compound & space group & system & theory & volume [Å³ per atom] \\
\hline
Hf$_{5}$Mn$_{4}$Cu & P4/mmm & -2.4% axial strain in the [110] direction & DFT-PBEsol & 15 \\